First-principles data

## YScIn2N4 (R3m), ε_biax = +3% in the (0001) plane
DFT-PBEsol results
conduction-band effective mass: 0.21 m₀